compound & symmetry & method & electrical resistivity at 300 K [micro-ohm cm] \\
\hline
tetragonal BaPtGaSn2 & I4mm & r2SCAN meta-GGA & 26.1 \\